Calculated properties

When Y3Zr3SbAs5 in Cm is calculated with DFT (r2SCAN), the density of states within about 0.4 eV of the Fermi level is 0.409 states/eV per atom, the highest zone-centre vibration of the computed cell is 238.2 cm⁻¹ and the energy of mixing from YZrSb2 and YZrAs2 in the R-3m structure is 17.11 meV/atom. When Ir4 La2 Nb1 Ta3 in C222, No. 21 is calculated with SCAN, the density of states within about 0.4 eV of the Fermi level is 0.581 states/eV per atom.